[CCSD(T)//PBE0-D3(BJ)] gas-phase reaction SiMe3(O2CH) → SiMe3 + O2CH (remark: not checked against measurements; a large T1 diagnostic; the program warned about an electronic state): bond dissociation enthalpy at 298 K = 526.5 kJ/mol